First-principles data

Crystal; Space group; Method; Result
In3Ga2AlSb6; No. 21; PET-OMAD-S (machine-learned potential); "modulus of rigidity (Hill average) 23.21 GPa; isotropic Young's modulus in the Voigt–Reuss–Hill (VRH) scheme 59.12 GPa; polycrystalline Poisson's ratio ν (Hill average) 0.273; Vickers hardness H_V from an empirical formula 3.505 GPa; polycrystalline P-wave velocity 3.699 km/s; polycrystalline shear wave velocity 2.066 km/s"
Ag2TaNbO6; No. 146; GGA-PBEsol; conduction-band effective mass 0.60 m_e